ordered In0.6Ga0.2Al0.2P0.2As0.8 in Cm, No. 8 was studied in LAK (remark: doubtful: it includes the strain energy of another functional's geometry), where its formation energy equals -0.47 eV per atom.
Hf4Zr2Ni3Pt3Ge6 in Pmm2, No. 25 was studied in r2SCAN meta-GGA, where its formation energy equals -0.94 eV per atom.
Within r2SCAN meta-GGA, Pt3ZnO6 in Cmmm, No. 65 (remark: doubtful: it includes the strain energy of another functional's geometry) is found to have a formation energy of -0.85 eV per atom.
ordered Hf0.25Zr0.25Ti0.5O2 in C222, No. 21 was studied in DFT-LDA (remark: doubtful: it includes the strain energy of another functional's geometry), where its formation energy equals -3.60 eV per atom.
Within DFT (PBE), Hf4AuCu in C2/m, No. 12 is found to have a formation energy of -0.30 eV per atom.
Within PBE+D3(BJ), ordered Hf0.5Zr0.5SnS4 in Pm, No. 6 is found to have a formation energy of -1.09 eV per atom.
Within DFT (PBEsol), Sn2Si4C5Ge in Cm, No. 8 is found to have a formation energy of 0.38 eV per atom.
Within SevenNet-l3i5 (machine-learned potential), Ti7CN6 in R-3m is found to have a formation energy of -1.67 eV per atom.
Ga3BP4 in P-43m was studied in r2SCAN meta-GGA (remark: doubtful: it includes the strain energy of another functional's geometry), where its formation energy equals -0.37 eV per atom.
Within DFT-LDA, Cs2LiGaH5F in Cm, No. 8 is found to have a formation energy of -0.79 eV per atom.
Within MS2, Zr5GaSn3 in P6_3/mcm, No. 193 (remark: doubtful: it includes the strain energy of another functional's geometry) is found to have a formation energy of -0.79 eV per atom.
TiMoN2 in P-6m2, No. 187 was studied in DFT (PBE), where its formation energy equals -1.03 eV per atom.
Within PW91, CsRbZrF6 in P3m1, No. 156 is found to have a formation energy of -3.72 eV per atom.
Within SevenNet-0+D3(BJ) (machine-learned potential), LaY3Zr4O14 in R-3m, No. 166 is found to have a formation energy of -3.52 eV per atom.
Within LAK, Ba3Zr2SnO9 in P-3m1, No. 164 (remark: doubtful: it includes the strain energy of another functional's geometry) is found to have a formation energy of -3.30 eV per atom.
ordered In0.5Al0.25Ga0.25S0.5Se0.5 in Pm, No. 6 was studied in r2SCAN+D4 (remark: doubtful: it includes the strain energy of another functional's geometry), where its formation energy equals -0.75 eV per atom.
Within SevenNet-l3i5 (machine-learned potential), ordered Mg0.375Cd0.125Zn0.5O in R-3m, No. 166 is found to have a formation energy of -1.75 eV per atom.
Within PBE+D3(BJ), Mg3CdZn2O6 in P3m1, No. 156 is found to have a formation energy of -1.97 eV per atom.
Y7InO12 in Pm, No. 6 was studied in r2SCAN meta-GGA, where its formation energy equals -3.58 eV per atom.
Within PET-OMat-S (machine-learned potential), FeCoPtNi in Pmmm is found to have a formation energy of -0.15 eV per atom.
alpha-quartz-type GaAsO4 was studied in DFT-LDA, where its formation energy equals -1.78 eV per atom. In experiments on it, the formation enthalpy is -240.6 kcal/mol, or -1.739 eV/atom (298 K).
Within DFT (PBEsol), NbSiAs in P4/nmm is found to have a formation energy of -0.68 eV per atom.
Within r2SCAN+rVV10, cubic Mg2Sn (remark: doubtful: it includes the strain energy of another functional's geometry) is found to have a formation energy of -0.24 eV per atom. Measurements on it find a formation enthalpy of -76.57 kJ/mol, or -0.2645 eV/atom (antifluorite, 300 K).
Within MACE-MPA-0 (machine-learned potential), BaSrZrTiO6 in F-43m is found to have a formation energy of -3.31 eV per atom.